crystal & system & method & remark & core-level C 1s binding-energy shift (relative to C bonded to H, 2 C and Mg in gaseous MgCp2) [eV] \\
\hline
amorphous SiO2 with 4.1 OH per nm² & C atom (bonded to H, 2 C and Mg; one of 6 alike) of intact adsorbed MgCp2, coverage 0.69 per nm² & PBEsol ΔSCF on r2SCAN+rVV10 geometries & not checked against measurements; one small patch, and a learned potential made the glass; the surface is metastable, as it has a lower form; partly dissociated, with a bond stretched by over 18% & -1.21 \\